Calculations on gallium impurity atoms dissolved in HfN [#225] (Δμi ≤ 0 and vacancy E_f ≥ 0 as the only bounds on the rich limits, no limits from other compounds) with PBEsol on r2SCAN geometries (remark: the same calculation in r2SCAN missed its lab check) yield a Hf-rich equilibrium activation enthalpy of diffusion via V_Hf, with its most stable site as the zero of energy of 5.92 eV, an activation energy for N-vacancy-mediated diffusion at equilibrium under Hf-rich conditions, referenced to the most stable site of 3.31 eV, an activation energy for Hf-vacancy-mediated diffusion at equilibrium under N-rich conditions, referenced to the most stable site of 3.49 eV and a N-rich equilibrium activation enthalpy of diffusion via V_N, with its most stable site as the zero of energy of 8.47 eV.

With r²SCAN, we obtain for orthorhombic MgZnO₂ (Pmc2₁) doped with Ga at 3.12% of the Mg sites, i.e. 6.6×10²⁰ Ga per cm³ (non-SOC calculation, ordered alloy host at its undoped r2SCAN lattice constants, periodic neutral impurity array) (remark: the same calculation in HSE06 missed its lab check) a calculated bandgap shift of the undoped host with the same number of added electrons and a uniform compensating background of -0.014 eV, an absorption-edge blueshift for the pristine host with as many added electrons and a uniform compensating background of 0.747 eV, an optical effective mass of the undoped host with the same number of electrons added in a jellium background of 0.438 mₑ and an unscreened ħω_p (undoped host, same electron count, jellium background) of 1.44 eV.

With rev-vdW-DF2 on r2SCAN+rVV10 geometries, we obtain for the reaction Si-O + H2S → Si-SH + H-O of one molecule with one Si-O bond in low-k organosilicate glass (SiCOH) with a 1:3 CH3:Si ratio (Si₃₀C₁₀O₅₅H₃₀ supercell) (lowest of all such bonds tested) (remark: barely checked against measurements; the glass is a bond-switching model; probably about 0.2 eV too low, to judge by coupled cluster on molecules) a barrier height ΔE‡ relative to the infinitely separated molecule and glass of 1.11 eV.

With r²SCAN, we obtain for substitutional V on the Si site at the C core of the basal 90° Shockley partial dislocation in SiC [#186] (4H polytype, Burgers vector 1/3⟨1-100⟩, line along ⟨11-20⟩, glide plane (0001), core structure: glide set, with the single-period reconstruction, one defect per 12.3 Å of line) (remark: not checked against measurements) a Fermi level above the bulk VBM at which the defect at the core changes between charge states +1 and 0 of 0.90 eV, a Fermi level above the bulk VBM at which the defect at the core changes between charge states 0 and -1 of 1.85 eV, a charge transition level ε(+1/0) in the bulk, relative to the VBM of 0.98 eV and a charge transition level ε(0/-1) in the bulk, relative to the VBM of 1.76 eV.

Calculations on the B adatom on Mo(111) (boron coverage of 1.9 nm⁻², most stable position) with rev-vdW-DF2 yield a B z-coordinate relative to the top atoms of the clean slab (positive towards vacuum) of 0.40 angstrom, a B–Mo nearest-neighbour distance of 2.11 angstrom and a Bader charge on B of -0.74 e.

Calculations on an iron-on-scandium substitution in C-type Sc₂O₃ (site 8a, first coordination shell 6 × O, average site–O distance 2.12 Å) with r²SCAN yield a Bader charge of the Fe atom in charge state +2 of 2.00 e, a Bader charge of the Fe atom in charge state +1 of 1.95 e, a Bader charge of the Fe atom in charge state 0 of 1.88 e, a Bader charge of the Fe atom in charge state -1 of 1.44 e and a Bader charge of the Fe atom in charge state -2 of 1.16 e.

With LAK on r2SCAN geometries, we obtain for a Zn atom (bonded to 4 O; 3.56 Å from the defect) at interstitial H (charge -1; as a hydroxyl; nearest metals In at 2.3 Å, Zn at 2.4 Å, In at 2.5 Å, In at 2.7 Å and In at 2.9 Å) in amorphous In-Ga-Zn oxide (In:Ga:Zn = 10:1:1) (remark: such values missed their lab check; a learned potential made the glass; it may ionize in a larger cell; metals trap two of the electrons, and in HSE06 such forms are almost never as stable as charge +1; includes a lasting rearrangement of the glass) a ⁶⁷Zn C_Q of 18.3 MHz.

With r2SCAN+rVV10, we obtain for the etch step H(g) → H (on the site's neighbour Si), with the surface's Si-Si parted (the first reaction of H• near the Ge-Si back bond of (*Ge)(*Si)(*SiCl)GeCl) on Si0.5Ge0.5(100)-(2×1), with one Cl on each dimer atom (near the site: one Si that starts bonded to Si at 2.35, Si at 2.37, Si at 2.38 and Ge at 2.41 Å, 1.22 nm² cell) (remark: one random arrangement of the alloy) a length of the new silicon–hydrogen bond in the reaction product of 1.50 angstrom.

With harmonic transition-state theory on optB88-vdW//rev-vdW-DF2, we obtain for the reaction Ir(MeCp)(cod)* + O* → Ir(cyclo[C(CH2)CHCHCHCH])(cod)* + OH* on Ir(111) precovered with 7.4 O per nm² (1.61 nm² cell, cod: 1,5-cyclooctadiene) (remark: the same calculation in rev-vdW-DF2 missed its lab check on clean surfaces' barriers; includes a transfer of charge that depends on the cell, and is probably overstated; the barrier may be too high, as the path starts above the reactants' lowest state; may be too fast, as any rise to the separated fragments isn't counted) a log10 of the forward rate constant in s⁻¹ at 200 °C, per site at unit coverages of 2.7, a log10 of the forward rate constant in s⁻¹ at 300 °C, per site at unit coverages of 4.4 and a log10 of the forward rate constant in s⁻¹ at 400 °C, per site at unit coverages of 5.7.

Calculations on Ca migration by the vacancy mechanism in Mo2C [Pbcn] (on Mo's site, paired with a vacancy of Mo, axes a < c < b) with r²SCAN (remark: not checked against measurements; activation energies built on it missed their lab check) yield an activation energy for migration in the [001] direction of 3.67 eV, an upper bound on Em for in-plane migration in (010) of 3.75 eV, an upper bound on the 3D migration barrier of 3.90 eV and a highest transition-state energy among the impurity hops, referenced to the ground-state impurity–vacancy complex of 2.83 eV.

With r2SCAN+rVV10, we obtain for the reaction Et* + H* → C2H6 (ligand's removal by adsorbed hydrogen; following C2H6 → Et* + H*) on bare Pt(111) (1.07 nm² cell) (remark: not checked against measurements; its electronic state is in doubt) a ΔE to the non-interacting products (reaction energy) of 0.69 eV, a pre-desorption reaction energy (to adsorbed products) of 0.31 eV and a desorption energy of the gaseous product of 0.38 eV.

With ωB97M-V/SMD//B3LYP-D4, we obtain for the aqueous cleavage of the Si-O bond of Si-OH at a bridgehead of the cage Si(OSiH2O)3SiH (a cluster model of SiO2) by water (model with 3 extra explicit waters, reacting associatively in pure water) (remark: this method missed its lab check) an electronic energy ΔE of the prereaction complex referenced to the free reactants of -35.3 kJ/mol, an electronic energy ΔE of the first TS (formation of the silicon-oxygen bond) with the isolated reactants as zero of -7.6 kJ/mol, an electronic energy of the first intermediate (adduct) relative to the separated reactants of -12.1 kJ/mol, an Eel(TS2, 2 H transfers) − Eel(separated reactants) of 20.1 kJ/mol, an electronic energy of the second intermediate (adduct) relative to the isolated reactants of 15.4 kJ/mol and an electronic energy of the third transition state (2 hydrogen transfers) with respect to the isolated reactants of 20.3 kJ/mol.

Calculations on Ir5 cluster adsorbed on the clean (-111) surface of monoclinic ZrO₂ (unreacted adsorbed state) with GGA-PBEsol (remark: the same calculation in r2SCAN+rVV10 missed its lab check; the flat form isn't level) yield a ΔE(upright or heaped − flat-lying) of -0.88 eV.

With optB88-vdW//rev-vdW-DF2, we obtain for the reaction SiH4* → SiH3* + H* on Si-terminated TaSi2(10-12) precovered with 6.5 I per nm² (1.53 nm² cell) (remark: the same calculation in rev-vdW-DF2 missed its lab check on clean surfaces' barriers; the surface itself rearranges; an adsorbed state may be short-lived; the barrier may be far too high, as the path may not begin at the reactant's lowest pose; the layer rearranges into a higher form than its reference, and a lower one may exist; the search may have missed a lower arrangement of the layer; getting through the layer probably has a higher barrier) an intrinsic activation energy of the surface step, from the adsorbed reactant of 1.27 eV.

With B2GP-PLYP-D3(BJ)//ωB97X-D3(BJ), we obtain for the gas-phase dissociation YH(tBu)2 → Y(tBu)2 + H (remark: not checked against measurements) a D_0 of 3.00 eV.

Calculations on CH₃ adsorbed on an aluminum-terminated RuAl(100) slab precovered with 14.9 fluorine atoms per nm² (1.07 nm² surface supercell) with rev-vdW-DF2 (remark: the surface itself rearranges) yield a minimum bond length from adsorbed-species carbon to surface aluminum of 1.96 angstrom and a d_C–H of the adsorbed species of 1.10 angstrom.

Calculations on gaseous TaOF3 (name: trifluorooxotantalum) with G0W0@ωB97X-D3(BJ)//ωB97X-D3(BJ) (remark: not checked against measurements) yield a binding energy of occupied level 1 counted down from the HOMO, degenerate levels counted once of 13.0 eV, a binding energy of occupied level 2 counted down from the HOMO, degenerate levels counted once of 13.3 eV, a binding energy of occupied level 3 counted down from the HOMO, degenerate levels counted once of 16.0 eV, a binding energy of occupied level 4 counted down from the HOMO, degenerate levels counted once of 16.5 eV, a binding energy of occupied level 5 counted down from the HOMO, degenerate levels counted once of 16.9 eV and a binding energy of occupied level 6 counted down from the HOMO, degenerate levels counted once of 17.4 eV.

Calculations on an O atom (bonded to 2 Ga and 1 Zn; 2.78 Å from the defect) at an O vacancy holding two H (charge 0; as two H on metals; the missing O was bonded to 2 Ga and 1 Zn; nearest metals Ga at 1.8 Å, Ga at 1.9 Å, Zn at 2.4 Å, Zn at 2.6 Å and Ga at 3.4 Å) in amorphous GaZnO_x (Ga/Zn = 1/1) with r²SCAN (remark: such values missed their lab check; a learned potential made the glass; includes a lasting rearrangement of the glass) yield an oxygen-17 quadrupolar coupling C_Q of 3.91 MHz and an EFG tensor asymmetry of 0.57.

Calculations on an osmium-on-titanium substitution in TiAl₃ [#139] with optB86b-vdW on r2SCAN geometries (remark: not checked against measurements) yield a dissolution energy of Os with elemental bulk Os and Ti as reference states of 0.60 eV.

Calculations on the reaction As-Se + H2 → As-H + H-Se of one molecule with one As-Se bond in amorphous As2Se3 (at one 2.44 Å bond picked for a low transition state, with the attacked As bonded to 3 Se, and the leaving Se to 2 As at an angle of 84° to the bond, with the molecule beside it, before it reacts) with r2SCAN+rVV10 (remark: a learned potential made the glass) yield a r(As_attacked–Se_leaving) of 2.44 angstrom, a separation between the As under attack and the incoming molecule's attacking H of 3.70 angstrom, a distance between the attacking H of the molecule and the transferred H of 0.75 angstrom and an internuclear distance r from the migrating H to the leaving-group Se of 3.11 angstrom.

Calculations on CH₃ on CH₂CHCH₂-precovered Rh(211) (2.8 CH₂CHCH₂/nm²) (1.07 nm² surface supercell) with rev-vdW-DF2 yield a minimum bond length from adsorbed-species carbon to surface rhodium of 2.11 angstrom, a minimum bond length from adsorbed-species hydrogen to surface rhodium of 1.95 angstrom and a longest C-H bond length in the adsorbate of 1.15 angstrom.

With transition-state theory on rev-vdW-DF2//r2SCAN+rVV10, we obtain for the reaction Si-H* + B(OiPr)3 → Si-B(OiPr)2* + iPrOH (ligand exchange on a hydrogen-ended surface) on H:Si(100)-2×1 with both atoms of every dimer singly terminated (1.18 nm² surface cell) (remark: not checked against measurements) a common logarithm of the rate coefficient in s⁻¹ for reaction from the adsorbed state at T = 100 °C of -14.1, a common logarithm of the rate coefficient in s⁻¹ for reaction from the adsorbed state at T = 200 °C of -8.4, a common logarithm of the rate coefficient in s⁻¹ for reaction from the adsorbed state at T = 300 °C of -4.7 and a common logarithm of the rate coefficient in s⁻¹ for reaction from the adsorbed state at T = 400 °C of -2.0.

Calculations on the reaction Hf-O + H2 → Hf-H + H-O of one molecule with one Hf-O bond in amorphous Hf2Si2O5N2 (at one 2.11 Å bond picked for a low product, with the attacked Hf bonded to 4 O and 2 N, and the leaving O to 3 Hf at angles of 91° and 122° to the bond, with the molecule beside it, before it reacts) with r2SCAN+rVV10 (remark: a learned potential made the glass) yield a r(Hf_attacked–O_leaving) of 2.21 angstrom, a separation between the Hf under attack and the incoming molecule's attacking H of 2.36 angstrom, a distance between the attacking H of the molecule and the transferred H of 0.76 angstrom and an internuclear distance r from the migrating H to the leaving-group O of 2.23 angstrom.

Calculations on loss of one I atom from adsorbed SiI₃OCH₃ to the surface, forming SiI₂OCH₃* and I*, on Si-terminated NbSi₂(10-12) with harmonic transition-state theory on r2SCAN+rVV10//rev-vdW-DF2 (remark: the same calculation in rev-vdW-DF2 missed its lab check on barriers; further bonds break past the saddle) yield a log10 of the forward rate coefficient in s⁻¹ at 200 °C of 11.0, a log10 of the forward rate coefficient in s⁻¹ at 300 °C of 11.4, a log10 of the forward rate coefficient in s⁻¹ at 400 °C of 11.7, a log10 of the backward rate constant in site⁻¹ s⁻¹ at 300 °C and unit coverages of -3.8 and a log10 of the reactive sticking probability at 300 °C of -0.3.

Calculations on interstitial Pt in stibnite Sb2S3 [Pnma] with DD-RSH-CAM yield a minimum Pt–S interatomic distance in charge state +4 of 2.41 angstrom, a minimum Pt–S interatomic distance in charge state +2 of 2.34 angstrom, a minimum Pt–S interatomic distance in charge state 0 of 2.20 angstrom and a minimum Pt–S interatomic distance in charge state -2 of 2.41 angstrom.

Calculations on O in fcc Cu: grain-boundary diffusion, Σ9 (114)[1-10] symmetric tilt with GGA-PBEsol (remark: the same calculation in r2SCAN missed its lab check) yield a segregation energy from the Cu lattice interior, most stable bulk site as reference (negative = stable segregation) of -0.70 eV.

With r2SCAN+rVV10, we obtain for the band of the skeletal bend at CH bonded to two C and Hf (the 2nd highest in wavenumber of 3 such; 2 modes per cell) at the reacting site after the step O-H* + Hf(MeCp)2Me(OMe) → O-Hf(MeCp)2Me* + MeOH on α-cristobalite SiO2(101) with 4.9 single silanols per nm² (1.6 nm² cell) (remark: the product may have lower forms) a share of the assigned vibration in the band of 68 %.

With HSE06 on r2SCAN geometries, we obtain for an O atom (bonded to 3 In and 1 Zn at 1.98 to 2.30 Å) (the lower in coupling of 2 such) in amorphous In-Zn oxide (In:Zn = 2:1) (defect-free, quenched sample 6) (remark: such values missed their lab check; a learned potential made the glass) an oxygen-17 quadrupolar coupling C_Q of 1.62 MHz.

Calculations on an osmium-on-nitrogen substitution in Ta₅N₆ [#193] with r²SCAN yield a Bader charge on Os of -0.76 e, an Os magnetic moment of 0 μB, a relaxation volume ΔV_rel of 8.8 Å³, a d_min(Os-Ta) of 2.40 angstrom and a d_min(Os-N) of 2.46 angstrom.

With ωB97X-D3(BJ), we obtain for gaseous MoO2(NH2)(iPr-amd)⁻ (doublet, anion of: amido(N,N'-diisopropylacetamidinato)dioxomolybdenum) a net spin population on the amido moiety in the Hirshfeld scheme of 0.06 and a Hirshfeld spin population on the N,N'-diisopropylacetamidinato ligand of 0.09.

With HSE06 on r2SCAN geometries, we obtain for F-43m CdTe containing 4.5×10²⁰ cm⁻³ of P_Te defects (3.12% of Te sites) (regular array of uncharged dopant atoms, r2SCAN+rVV10-optimized cell of the undoped host, spin-orbit effects omitted) (remark: not checked against measurements) a ΔEV on doping (host-core aligned) of 0.065 eV, a Bloch spectral weight of the VB edge of 97 %, a P contribution to the valence band maximum of 3.7 %, a CBM energy of the doped crystal relative to the pristine CBM, after alignment at the host cores of 0.019 eV, a conduction-band-edge spectral weight after doping of 100 % and a percentage contribution of phosphorus to the conduction band minimum (CBM) of 1.7 %.

With rev-vdW-DF2, we obtain for the band of the wag of NH2 bonded to Si (one mode per cell) at the reacting site before the step N-Hf(NH2)(NMe2)2* + NH3 → N-Hf(NH2)2(NMe2)* + HNMe2 (earlier: Hf(NMe2)4 binds at N-H and loses NMe2 as HNMe2, then NH3 replaces the grafted group's NMe2 with NH2, releasing HNMe2) on β-Si₃N₄(0001) with surface densities of 6.0 nm⁻² for NH₂ and 6.0 nm⁻² for NH (1.5 nm² supercell) (remark: not checked against measurements; less sure, as it couples to atoms that were held) an integrated IR absorption intensity per cell, polarised along the surface normal of 17 km/mol.